Cd3PbS3Se (P4/mmm)
functional: sX-LDA
calculated band gap: 0.00 eV